r2SCAN + one-dimensional multiphonon theory with HSE06 coupling predicts that Sb substituting for Si (Sb_Si) in β-trisilicon tetranitride (overall spin moment 1 μB when the defect charge is 0, 0 μB when it is -1, metastable arrangement when it is 0) (remark: it has rearranged away from the named sites; one charge is never the lowest (negative U); from an extrapolated curve; other routes probably dominate; near or past the s-wave limit, so it only shows fast capture; such values missed their lab check badly, and real capture can be far faster) has a direct multiphonon capture cross-section at 300 K (hole capture at charge -1) of 4.2e-14 cm². DFT (LDA) gives monoclinic HfO₂, space group P21/c, with C substituted on 3.12% of the cation sublattice (fully relaxed, single Hf₃₁CO₆₄ SQS) (remark: not checked against measurements) an energy relative to the polar Pca21 phase of -50.6 meV per formula unit. optB88-vdW//rev-vdW-DF2 gives Al(Me-amd)I* → Al(Me-amd)* + I* on the Al/Ir-terminated IrAl(110) surface (Me-amd: N,N'-dimethylacetamidinate) (remark: this method puts whole depositions too far uphill) a reaction energy (each species adsorbed separately) of -0.23 eV. DFT-r2SCAN predicts that an H atom (neighbours In at 1.84 Å (which has 5 O), In at 2.12 Å (5 O); nearest O at 2.61 and 2.63 Å) at interstitial H (charge -1; as H on metal; nearest metals In at 1.8 Å, In at 2.1 Å, In at 2.8 Å, In at 2.8 Å and In at 2.8 Å) in amorphous In-Ga-Zn-O (In:Ga:Zn = 10:1:1) (remark: such values missed their lab check, which had only other elements; a learned potential made the glass; usually not the lowest form at this charge) has a quadrupole coupling C_Q of ²H of 0.039 MHz and a field-gradient asymmetry η of 0.57. r2SCAN-D4/SMD//B3LYP-D4 with 12 explicit outer waters predicts that [Ga(H₃SiO₄)(H₂O)₅]2+ = [Ga(H₃SiO₄)(OH)(H₂O)₄]+ + H+ (aqueous) (ligand, in any protonation state: silicate) (remark: the same calculation in ωB97M-V/SMD missed its lab check; the method's mean absolute error on like measurements is 2.6 log units) has a pKa at 25 °C of 2.4. transition-state theory on optB88-vdW//r2SCAN+rVV10 predicts that the reaction [C4H9S]* + Hf(MeCp)2Me(OMe) → Me* + [C4H9S]Hf(MeCp)2(OMe) (Hf(MeCp)2Me(OMe) = methoxo(methyl)bis(methylcyclopentadienyl)hafnium) at a full inhibitor layer of butanethiol (bound by BuSH → C4H9S* + ½ H2; 5.7 per nm²) on bare (0001) face of ruthenium (cell footprint 1.57 nm², gas pressure set to 10 Pa) (remark: not checked against measurements; an inhibitor lifts off the surface, over an unknown barrier; from a constrained structure, not a true saddle; the final products' energy is unknown; with estimated vibrations) has a log10 of the net rate per site in s⁻¹, ignoring competing reactions (150 °C) of -74.8, a log10 of the net rate per site in s⁻¹, ignoring competing reactions (250 °C) of -61.4 and a log10 of the net rate per site in s⁻¹, ignoring competing reactions (350 °C) of -52.2. binary-encounter-Bethe (BEB) theory on Hartree-Fock orbitals with an ωB97M-V threshold gives gaseous Zr(NH2)2 (name: diamidozirconium) (remark: not checked against measurements; its ionization threshold is unsure; Hartree-Fock's electronic state may differ from DFT's; a ground state's spin is unsure; spin-contaminated) a total electron-impact ionization cross section at 50 eV of 10.6 Å², a total electron-impact ionization cross section at 70 eV of 10.9 Å², a total electron-impact ionization cross section at 100 eV of 10.4 Å², a total electron-impact ionization cross section at 200 eV of 8.07 Å², a total electron-impact ionization cross section at 500 eV of 4.69 Å² and a total electron-impact ionization cross section at 1000 eV of 2.84 Å². LC-ωPBE-D3(BJ)/SMD//B3LYP-D4 predicts that the aqueous cleavage of the Si-O bond of Si(OSi(OH)3)(OH)2-OSi(OH)3 (a cluster model of SiO2) by HF with H3O⁺ (3 further explicit waters, etchant at 1 mol/L, its parts already together, associative path) (remark: this method missed its lab check) has a Gibbs energy barrier at 25 °C (largest rise from the reactants or any minimum reached first) of 58.7 kJ/mol and a log10 of the Eyring rate per bond in s⁻¹ (25 °C, 1 mol/L of preassociated etchant) of 2.5. RPBE//r2SCAN+rVV10 predicts that an inhibitor layer of pinacolborane (bound by HBpin → BC6H12O2* + ½ H2) on bare (111) face of copper (A = 1.48 nm² per cell) (remark: r2SCAN+rVV10 missed its lab check on layers' densities and losses) has a reaction energy per added molecule (from 0 to 0.7 per nm²) of 0.78 eV, a reaction energy per added molecule (from 0.7 to 1.3 per nm²) of 0.88 eV, a reaction energy per added molecule (from 1.3 to 2 per nm²) of 1.19 eV, a reaction energy per added molecule (from 2 to 2.7 per nm²) of 1.75 eV and a reaction energy per added molecule (from 2.7 to 3.4 per nm²) of 6.09 eV. transition-state theory with Eckart tunneling on PBE0-D3(BJ)//ωB97X-D3(BJ) gives the gas-phase abstraction Ru(cymene)(chd) + H → Ru(cyclo[C(C(CH3)2)CHCHC(CH3)CHCH])(chd) + H2 (chd: 1,3-cyclohexadiene, cymene: p-cymene) (remark: not checked against measurements) a log10 of the rate constant in cm³ molecule⁻¹ s⁻¹ (100 °C, high-pressure limit) of -11.6, a log10 of the rate constant in cm³ molecule⁻¹ s⁻¹ (200 °C, high-pressure limit) of -11.4, a log10 of the rate constant in cm³ molecule⁻¹ s⁻¹ (300 °C, high-pressure limit) of -11.2 and a log10 of the rate constant in cm³ molecule⁻¹ s⁻¹ (400 °C, high-pressure limit) of -11.1. ωB97X-V predicts that the gas-phase reaction Ru(C6H6) + Si(OH)(NH2)3 → RuH(OSi(NH2)3)(C6H6) (second reactant: a molecular model of a silanol on nitride; surface modeled: silicon nitride) has a Hirshfeld charge on the Ru in the first reactant of 0.20 e. transition-state theory on r2SCAN+rVV10 predicts that the reaction Si-O + CH3OH → Si-OCH3 + H-O of one molecule with one Si-O bond in amorphous SiO2 (at one 1.63 Å bond picked for a low transition state, with the attacked Si bonded to 4 O, and the leaving O to 2 Si at an angle of 125° to the bond) (remark: not checked against measurements; a learned potential made the glass; no tunnelling or back reaction) has a log10 of the prefactor in s⁻¹ (including the zero-point term, 25 °C) of 14.8, a log10 of the rate constant in s⁻¹ (once the molecule is beside the bond, 400 °C) of 10.0, a log10 of the rate per bond in s⁻¹ (in equilibrium with the gas at 1 bar, 400 °C) of 2.4, a log10 of the prefactor in s⁻¹ (including the zero-point term, 400 °C) of 13.7, a log10 of the rate constant in s⁻¹ (once the molecule is beside the bond, 900 °C) of 11.2 and a log10 of the rate per bond in s⁻¹ (in equilibrium with the gas at 1 bar, 900 °C) of 3.3. DFT-r2SCAN predicts that titanium [#194] (tensile axis ∥ [0001], all other σ_ij = 0) (remark: in r2SCAN the structure is unstable, or nearly so, even before it's strained) has a strain energy (at 30% tensile strain) of 441.4 meV/atom, a strain energy (at 32.5% tensile strain) of 496.3 meV/atom, a strain energy (at 35% tensile strain) of 552.9 meV/atom, a strain energy (at 37.5% tensile strain) of 610.7 meV/atom, a strain energy (at 40% tensile strain) of 669.2 meV/atom and a strain energy (at 42.5% tensile strain) of 728.0 meV/atom. r2SCAN+rVV10 predicts that the reaction O-H* + HfCp(OMe)3 → O-Hf(OMe)3* + CpH (HfCp(OMe)3 = (cyclopentadienyl)trimethoxohafnium) on amorphous TiO₂ surface with an OH density of 4.1 nm⁻² (A = 1.46 nm² per cell) (remark: one patch of a glass that a learned potential made) has a length of the new Hf-O bond in the product of 1.95 Å. HSE06 + Boltzmann transport with a constant mean free path gives intermetallic LiRuIn₂ [#225] (after r2SCAN structural relaxation) (remark: not checked against measurements) a transverse orbital magnetoresistance Δρ/ρ (averaged over three axes, with field times mean free path at 100 T nm) of 0.38 %, a transverse orbital magnetoresistance Δρ/ρ (averaged over three axes, with field times mean free path at 1000 T nm) of 16 %, a longitudinal orbital magnetoresistance Δρ/ρ (averaged over three axes, with field times mean free path at 100 T nm) of 0.22 % and a longitudinal orbital magnetoresistance Δρ/ρ (averaged over three axes, with field times mean free path at 1000 T nm) of 7.8 %. PBE0-D3(BJ)//ωB97X-D3(BJ) gives the gas-phase dissociative electron attachment e⁻ + Ta(O)H(OiPr)2 → TaH(OiPr)2 + O⁻ (remark: not checked against measurements; a ground state's spin is unsure) a thermochemical threshold energy at 0 K of 6.86 eV.